hexagonal GaB5N6 in P-62m, no. 189 / LAK / electron effective mass 1.00 m_e
trigonal MgSc2SnO6 in P-3m1, no. 164 / DFT (PBEsol) / electron effective mass 0.54 m_e
W2S3Se in Cm, sheet, 2 layers / rev-vdW-DF2 (remark: doubtful) / electron effective mass 0.45 m_e
tetragonal GaAl4P2As3 in I-4m2, no. 119 / r2SCAN meta-GGA (remark: doubtful) / electron effective mass 0.34 m_e
orthorhombic ordered Mg0.5Zn0.5Te in Fdd2, no. 43 / DFT (PBEsol) / electron effective mass 0.13 m_e
orthorhombic Ba6Hf3ZrO14 in Amm2, no. 38 / r2SCAN meta-GGA / electron effective mass 0.55 m_e
rhombohedral CaZnAsCl in R-3m, no. 166, nanosheet, 2 ML / HSE06+D3 / electron effective mass 0.11 m_e
monoclinic In2SeS4 in C2/m, no. 12 / MS-PBEl / electron effective mass 0.34 m_e
monoclinic BiSbSeTe2 in Cm, no. 8, nanosheet, layer number N = 1 / vdW-DF / electron effective mass 0.11 m_e
gamma-Sn3N4 / DFT (PBEsol) / electron effective mass 0.09 m_e
trigonal CsRbPtC2 in P3m1, no. 156 / rev-vdW-DF2 / electron effective mass 0.35 m_e
Sn2Pb2GeSTe4 in Imm2 / DFT-LDA (remark: doubtful) / electron effective mass 0.13 m_e
monoclinic TaWReS6 in Cm, no. 8 / r²SCAN+D3(BJ) / electron effective mass 0.90 m_e
SrPb2Te2Se in C2 / r2SCAN meta-GGA / electron effective mass 0.21 m_e
trigonal AcCuTeO6 in P312, no. 149 / r2SCAN meta-GGA / electron effective mass 1.50 m_e
monoclinic YIn2GaAl3N7 in Cm, no. 8 / DFT (PBEsol) / electron effective mass 0.21 m_e
rhombohedral MgCd2Zn2Se5 in R3m, no. 160 / HSE03 / electron effective mass 0.13 m_e
rhombohedral MgZn4S4Te in R3m, no. 160 / DFT (PBEsol) / electron effective mass 0.15 m_e
tetragonal CsKPdH2 in I4mm, no. 107 / TPSS / electron effective mass 0.41 m_e
Ti4Mn4Co4Sn3Ge in P-43m / r2SCAN meta-GGA (remark: doubtful: the gap is so narrow that the bands may be inverted) / electron effective mass 2.18 m_e
BaYCuSe3 in P21/m / DFT (PBEsol) / electron effective mass 0.47 m_e
rhombohedral Sr2In3GaO8 in R-3m, no. 166 / r²SCAN+D3(BJ)-ATM / electron effective mass 0.30 m_e
tetragonal Ca6VS7O in I4mm, no. 107 / HSE06 hybrid DFT (remark: doubtful) / electron effective mass 5.33 m_e
monoclinic BiSO3F in P2_1/m, no. 11 / TASK (remark: doubtful) / electron effective mass 0.71 m_e